1T-tin(IV) sulfide (temperature: 600, doping: 20) was studied in DFT-r2SCAN, where its n-type power factor along the best axis relative to the polycrystalline average equals 1.41.

Within DFT-r2SCAN, As2Se2Te [R-3m] (temperature: 600, doping: 20) is found to have an n-type power factor along the best axis relative to the polycrystalline average of 1.27.